{"compound": "Cu2Mo2O5", "space_group": "Pmma", "method": "r2SCAN+rVV10", "volumetric mass density [g/cm^3]": 5.81, "energy relative to the most stable decomposition products [meV atom⁻¹]": 69, "E_coh [eV per atom]": 5.42, "Fermi-level density of states [per eV per atom]": 0.21}
{"compound": "Co₂HMnO₆", "space_group": "Pmn2₁, orthorhombic", "method": "r2SCAN+rVV10", "bulk modulus B_0 [GPa]": 233}
{"compound": "CuHfO₆Y₂", "space_group": "Ibca, orthorhombic", "method": "DFT (r2SCAN)", "net spin moment [μB/atom]": 0.00}
{"compound": "BiIr₄Sb₃Sc₃Zr", "space_group": "P4̄3m, cubic", "method": "DFT (r2SCAN)", "formation energy per atom [eV per atom]": -0.93}
{"compound": "B₃Cr₂La₂", "space_group": "P1̄, triclinic", "method": "DFT (r2SCAN)", "volumetric mass density [g/cm^3]": 6.19, "energy relative to the most stable decomposition products [meV atom⁻¹]": 79, "E_coh [eV per atom]": 5.05, "Fermi-level density of states [per eV per atom]": 0.67}
{"compound": "Nb₆Si", "space_group": "C2/m, monoclinic", "method": "DFT (r2SCAN)", "mean atomic volume [Å³ per atom]": 17.6}
{"compound": "Cl₉Mn₂NSr₄", "space_group": "P4̄2₁m, tetragonal", "method": "r2SCAN+U+rVV10", "maximum local moment m_max [μB]": 3.75, "magnetization [T]": 0.00}
{"compound": "Cu₂O₁₃W₄", "space_group": "C2/m, monoclinic", "method": "hybrid DFT (HSE06)", "calculated bandgap energy [eV]": 1.63}